Calculated properties

MgGeP2 (I-42d); r2SCAN; calculated hydrostatic deformation potential of the lowest direct gap (dE_g^dir/dlnV): 2.85 eV